First-principles data

DFT-PBE predicts that the CuSn4(110) surface (Ccce, no. 68) (11.1 Å film) (remark: doubtful: it includes the strain energy of another functional's geometry) has an E_surf of 0.40 J m-2.